Calculated properties

| Formula | Space group | System | Functional | Remark | Minimum distance from Pb to its nearest neighbors [Å] | Maximum first-shell bond length around lead [Å] |
|---|---|---|---|---|---|---|
| BaPbZr2O6 | Amm2 | at 3 GPa | DFT (r2SCAN) | doubtful | 2.366 | 2.366 |
| PbBi | C2/m | - | DFT (PBE) | - | 3.155 | 3.412 |
| Cu2PbO2 | C2/c | - | DFT (PBE) | - | 2.314 | 2.530 |
| Pb2SO5 | C2/m | - | DFT (PBE) | - | 2.312 | 2.797 |